Calculated properties

Within WC, a freestanding sheet of Cr₂ICl₅ is found to have a computed bandgap of 1.4 eV. Within DFT (LDA), the (010) surface of WIrO4 (space group Cmmm) (9.9 Å film) is found to have a DOS within ~0.2 eV of EF of 0.430 states/eV per atom. The (112̄0) surface plane of Ba₂CaF₆ (space group P3̄m1, trigonal) (4.2 Å thick film) was studied in WC, where its VBM depth below vacuum equals 6.5 eV. Sn₄HfGe₃N₈ (space group Pm, monoclinic) was studied in DFT (LDA), where its effective mass of electrons equals 0.45 mₑ.